First-principles data

According to RPBE ΔSCF on r2SCAN+rVV10 geometries, an F atom (bonded to W, and to Al of the surface; F-W 2.05 Å, F-surface Al 1.89 Å; one of 2 alike) of intact adsorbed WF6 on bare, unpassivated (110) RuAl (areal coverage of 1.00 per square nanometer) (remark: its lab check passed, but had no case like this; partly dissociated, with a bond stretched by over 18%; at best metastable, as a reacted form is lower) has a core-level F 1s binding energy (from the Fermi level, calibrated to one measured line) of 684.99 eV.
According to PBEsol ΔSCF on r2SCAN+rVV10 geometries, an F atom (bonded to Ti of the surface; one of 2 alike) of reacted NF3 (split into N (on Si and Ti), F (on Si) and 2 × F (on Ti)) on bare TiSi₂ (001) substrate (C54 phase) (areal coverage of 0.64 per square nanometer) (remark: its lab check passed, but had no case like this; the thin slab distorts; the surface is metastable, as it has a lower form; other products may be lower) has a core-level F 1s binding energy (from the Fermi level, calibrated to one measured line) of 683.74 eV.
According to r2SCAN ΔSCF on r2SCAN+rVV10 geometries, an F atom (in F5W; bonded to W; F-W 1.84 Å) of the adsorbed product of the step O-H* + WF6 → O-WF5* + HF on HfO₂(1̄11) (monoclinic, hydroxylated, 2.3 terminal OH nm⁻² + 2.3 bridging OH nm⁻²) (areal coverage of 0.76 per square nanometer) (remark: its lab check passed, but had no case like this; the product may have lower forms) has a core-level F 1s binding energy (from the vacuum level of the adsorbate-free surface, calibrated to one measured line) of 690.23 eV.
According to PBEsol ΔSCF on r2SCAN+rVV10 geometries, a surface F atom (bonded to 3 Al; 1.5 Å below the surface's top heavy atom; one of 10 alike) of fluorinated α-Al2O3(1-102), with 8.2 terminal F and 8.2 bridging F per nm² (remark: its lab check passed, but had no case like this; the surface is metastable, as it has a lower form) has a core-level F 1s binding energy (from the vacuum level, calibrated to one measured line) of 696.16 eV.
At the PBEsol ΔSCF on r2SCAN+rVV10 geometries level, a surface F atom (bonded to Si; level with the surface's top heavy atom; one of 9 alike) of β-Si3N4(0001) with 6.0 F and 6.0 NH per nm² (remark: its lab check passed, but had no case like this) shows a core-level F 1s binding energy (from the vacuum level, calibrated to one measured line) of 691.75 eV.
According to PBEsol ΔSCF on r2SCAN+rVV10 geometries, an F atom (in F5W; bonded to W; F-W 1.89 Å) of reacted WF6 (split into F5W (on Si) and F (on Si)) on bare NiSi(010), in the setting Pnma, whose b is the shortest axis (coverage 0.89 per nm²) (remark: its lab check passed, but had no case like this; the thin slab distorts; the surface is metastable, as it has a lower form; other products may be lower) has a core-level F 1s binding energy (from the Fermi level, calibrated to one measured line) of 685.18 eV.
According to PBEsol ΔSCF on r2SCAN+rVV10 geometries, an F atom (bonded to Ti; accepting an H bond from O; one of 4 alike) of intact adsorbed TiF4 on amorphous SiO₂ surface with OH at an areal density of 4.1 nm⁻² (areal coverage of 0.69 per square nanometer) (remark: its lab check passed, but had no case like this; one small patch, and a learned potential made the glass; the surface is metastable, as it has a lower form) has a core-level F 1s binding energy (from the vacuum level of the adsorbate-free surface, calibrated to one measured line) of 690.47 eV.
According to RPBE ΔSCF on r2SCAN+rVV10 geometries, an F atom (bonded to Si; one of 2 alike) of gaseous silicon difluoride (SiF2) (isolated molecule) has a core-level F 1s binding energy (from the vacuum level, calibrated to one measured line) of 693.05 eV and a core-level F 1s binding-energy shift (relative to F bonded to H in gaseous HF) of -1.26 eV.
At the r2SCAN ΔSCF on r2SCAN+rVV10 geometries level, an F atom (in F4W; bonded to W; one of 4 alike) of the adsorbed product of the step WF5* → WF4* + F* (earlier: WF6 dissociates at its bond to F) on pristine Ir(111) (areal coverage of 0.98 per square nanometer) (remark: its lab check passed, but had no case like this; the product may have lower forms) shows a core-level F 1s binding energy (from the Fermi level, calibrated to one measured line) of 684.19 eV.
According to RPBE ΔSCF on r2SCAN+rVV10 geometries, an F atom (bonded to Mo; F-Mo 1.85 Å; one of 2 alike) of intact adsorbed MoF6 on TiN(111), with a full layer of O in the places of the next N, and H on one O in three (coverage 1.08 per nm²) (remark: its lab check passed, but had no case like this; an idealized termination; may be in another magnetic state; a bond of the surface opens; a charge-transfer final state, so the main line may lie higher) has a core-level F 1s binding energy (from the Fermi level, calibrated to one measured line) of 683.55 eV.
According to PBEsol ΔSCF on r2SCAN+rVV10 geometries, an F atom (in a molecule with no bond to the surface; bonded to Cl; 0.4 Å above the adsorbate-free surface's top heavy atom) of intact adsorbed ClF3 on pristine am-InGaZnO₄ surface (areal coverage of 0.86 per square nanometer) (remark: its lab check passed, but had no case like this; one small patch, and a learned potential made the glass; partly dissociated, with a bond stretched by over 18%; at best metastable, as a reacted form is lower; less sure, as electrons probably drifted into a level that the hole pulls down) has a core-level F 1s binding energy (from the vacuum level of the adsorbate-free surface, calibrated to one measured line) of 691.34 eV.
According to PBEsol ΔSCF on r2SCAN+rVV10 geometries, an F atom (bonded to 3 Ru of the surface) of reacted SF4 (split into F3S (on Ru) and F (on Ru)) on bare Ru(0001) (coverage 0.99 per nm²) (remark: its lab check passed, but had no case like this; other products may be lower) has a core-level F 1s binding energy (from the Fermi level, calibrated to one measured line) of 683.25 eV.
According to PBEsol ΔSCF on r2SCAN+rVV10 geometries, an F atom (bonded to 3 Rh of the surface) of the adsorbed product of the step MoF6 → MoF5* + F* on pristine Rh(111) (areal coverage of 1.01 per square nanometer) (remark: its lab check passed, but had no case like this; the product may have lower forms) has a core-level F 1s binding energy (from the Fermi level, calibrated to one measured line) of 682.83 eV.
At the PBEsol ΔSCF on r2SCAN+rVV10 geometries level, an F atom (in C4HF5; bonded to C; F-C 1.32 Å; one of 2 alike) of reacted hexafluorobutadiene (split into C4HF5 (with H from the slab, on N) and F (with no bond to the surface)) on AlN(0001) with 75% NH₂ and 25% NH₃ on the top-layer Al sites (areal coverage of 1.00 per square nanometer) (remark: its lab check passed, but had no case like this; the slab has an unscreened polarization field; the slab's own field lowers the top's lines by roughly 0.55 eV against the substrate's; other products may be lower) shows a core-level F 1s binding energy (from the vacuum level of the adsorbate-free surface, calibrated to one measured line) of 691.94 eV.
According to PBEsol ΔSCF on r2SCAN+rVV10 geometries, a surface F atom (bonded to Ga; level with the surface's top heavy atom; one of 3 alike) of GaN(0001) with 3/4 ML of F (1 ML = one per top-layer Ga atom) (remark: its lab check passed, but had no case like this; the slab has an unscreened polarization field) has a core-level F 1s binding energy (from the vacuum level, calibrated to one measured line) of 690.44 eV.
At the PBEsol ΔSCF on r2SCAN+rVV10 geometries level, an F atom (bonded to Ti, and to Si of the surface; one of 2 alike) of intact adsorbed TiF4 on adsorbate-free (111) surface of CoSi₂ with Si/Co/Si as its top three atomic layers (areal coverage of 0.91 per square nanometer) (remark: its lab check passed, but had no case like this) shows a core-level F 1s binding energy (from the Fermi level, calibrated to one measured line) of 685.61 eV.
At the HSE06 ΔSCF on r2SCAN+rVV10 geometries level, an F atom (bonded to Si of the surface; accepting an H bond from O; one of 2 alike) of reacted XeF2 (split into Xe (with no bond to the surface) and 2 × F (on Si)) on Si(100)-(2×1), with one OH and one H on each dimer, and every OH on the same side of the row (coverage 0.85 per nm²) (remark: its lab check passed, but had no case like this; other products may be lower) shows a core-level F 1s binding energy (from the vacuum level of the adsorbate-free surface, calibrated to one measured line) of 689.94 eV.
At the PBEsol ΔSCF on r2SCAN+rVV10 geometries level, an F atom (bonded to Si, and to Al of the surface) of intact adsorbed SiMe3F on bare, unpassivated (110) NiAl (areal coverage of 1.08 per square nanometer) (remark: its lab check passed, but had no case like this; the hole is probably overscreened in this small cell) shows a core-level F 1s binding energy (from the Fermi level, calibrated to one measured line) of 686.86 eV.
At the LAK ΔSCF on r2SCAN geometries level, an added F atom (bonded to 5 Ti at 2.25 to 2.35 Å; in the electrode's outer plane) at F on N's site (in the electrode's outer plane) in a stack of metal-insulator-metal stack of monoclinic (010) HfO₂ with (001) TiN electrodes and an additional oxygen dose of 3.7 × 10¹⁴ atoms/cm² (remark: atoms' shifts narrowly missed their lab check; one small model of the interface; the oxide's binding energies are probably too high) shows a core-level F 1s binding energy (from the Fermi level, calibrated to one measured line) of 686.18 eV.